| Formula | Symmetry | System | Theory | Remark | M_tot per cell [Bohr magnetons] | max. atomic spin moment m_s [Bohr magnetons] |
|---|---|---|---|---|---|---|
| tetragonal silver iodide (AgI) | I-4m2 | neutral Li at an interstitial site, under +3% of biaxial strain in the (001) plane, 32-atom cell | DFT (PBE) | doubtful: the moment doesn't fit the electron count, so bands are partly filled on this k-mesh | 0.750 | 0.117 |